First-principles data

rev-vdW-DF2//r²SCAN+rVV10 run on α-cristobalite SiO2(101) with 4.9 single silanols per nm², reaction O-SiH2(SiH3)* + O3 → O-SiH(SiH3)(OOOH)* (oxidant's insertion; following O-H* + Si3H8 → O-SiH2(SiH3)* + SiH4; the grafted Si is bonded to one O of the surface), 1.63 nm² cell (remark: not checked against measurements; one determinant describes ozone poorly) finished: surface reaction barrier from the adsorbed reactant, E_act = 0.14 eV, transition-state energy relative to the separated reactants = -0.18 eV, activation energy of the reverse reaction = 3.19 eV, effective energy barrier (largest climb from any state to any later state on the path) = 0.14 eV